DFT results

With PBEsol (partly with r2SCAN force constants) + T-matrix and Boltzmann transport, we obtain for substitutional In on the C site in 4H-silicon carbide (4H, C(h) site, charge state +2, 3 unpaired electrons, free-carrier scattering neglected, defect concentration 1×10²⁰ cm⁻³) (remark: the same calculation in r2SCAN missed its lab check on dopants that give free carriers; the defect's scattering is probably a little low; leaves out scattering by the defect's spin or reorientation; from a small supercell, whose images affect the defect strongly) a mean phonon-defect scattering rate (2 THz) of 7.0 ns⁻¹, a mean phonon-defect scattering rate (3 THz) of 450 ns⁻¹, a mean phonon-defect scattering rate (4 THz) of 29 ns⁻¹, a mean phonon-defect scattering rate (6 THz) of 50 ns⁻¹, a mean phonon-defect scattering rate (8 THz) of 150 ns⁻¹ and a mean phonon-defect scattering rate (12 THz) of 160 ns⁻¹.
Calculations on B on Ga's site in β-Ga2O3 [C2/m] (tetrahedral Ga site, neutral, B relaxed off the site, 1e20 defects/cm³) with HSE06 (partly with r2SCAN force constants) + T-matrix and Boltzmann transport (remark: the same calculation in r2SCAN missed its lab check; the longest shear waves are probably too slow) yield a mean phonon-defect scattering rate (1 THz) of 0.41 ns⁻¹.